{"compound": "BeCd3S2Se2", "space_group": "#160", "method": "PET-MAD-S 1.6 (machine-learned potential)", "mean atomic volume [Å3/atom]": 19}
{"compound": "Y2LuAlO", "space_group": "#123", "system": "at 15 GPa", "method": "vdW-DF2", "mean atomic volume [Å3/atom]": 19}